compound  symmetry  case  functional  remark  result
orthorhombic PbSn9O20  Cmmm, no. 65  -  r2SCAN+rVV10  -  shear modulus of elasticity 92 GPa; elastic modulus 241 GPa
tetragonal hafnium diantimonide (111)  I4/mcm, no. 140  -  r2SCAN+rVV10  -  E_surf 1.26 J/m^2
rhombohedral AlTi2VO6  R3, no. 146  -  r²SCAN  the magnetic order is undecided  largest atomic magnetic moment 1.91 μ_B
La2GaAl3  P-6m2  -  r²SCAN  -  calculated energy band gap 0.00 eV
triclinic GdSnI8O23Cl  P1, no. 1  -  r2SCAN+rVV10  the magnetic order is undecided  largest atomic magnetic moment 6.82 μ_B
orthorhombic ZnBeS2  Pmn2_1, no. 31  -  r²SCAN  -  energy separation to the next band at the valence band maximum 0.61 eV; minimum splitting between the top two valence bands near the VBM 0.13 eV; depth of the highest opposite-spin valence state below the valence band maximum 0.00 eV
trigonal MgHfBi2 (10-11)  P-3m1, no. 164  -  r²SCAN  -  NH3 adsorption energy ΔE_ads in the molecular state from r2SCAN -0.95 eV
Na2CuSbS4  I-42m  -  r2SCAN+rVV10  -  ΔEf -0.65 eV/atom
orthorhombic AgTaMoS4  Cmcm, no. 63  -  r²SCAN  -  incompressibility 72 GPa
hexagonal Hf5Tl2B8  P-6m2, no. 187  -  GGA-PBEsol  -  volume per atom 12.4 Å³ per atom
rhombohedral Th3ZrO8 (0001)  R-3m, no. 166  -  r²SCAN  -  E_surf 0.87 J/m^2
cubic K2BiPaO6 (100)  Fm-3m, no. 225  -  r²SCAN  -  valence band maximum below the vacuum level 4.99 eV
ZnBe3Te4  P63mc  (21-30) surface  r2SCAN+rVV10  -  E_surf 0.49 J/m^2
monoclinic NbCu2Au15In2  Pm, no. 6  -  HSE  -  magnetic moment 0.00 μ_B/atom
tetragonal CaCu4Zn5In2 (001)  P4/mbm, no. 127  -  r²SCAN  -  E_surf 1.14 J/m^2
tetragonal Ba4CaPt2In  I4/mcm, no. 140  -  r²SCAN  -  ΔEf -0.67 eV/atom